Simulation summary

At the LDA (VWN) level, a (101)-cut slab of NiRu (thickness ≈ 8 Å, indexed as {111} in the underlying cubic cell) shows a calculated E_gap of 0.00 eV.